DFT results

Within DFT-r2SCAN, CaIn6Bi [Cmmm, No. 65] is found to have a Bi 6p orbital occupancy per atom of 3.2 and a Bi 6p-band center vs. EF (occupied states) of -2.94 eV.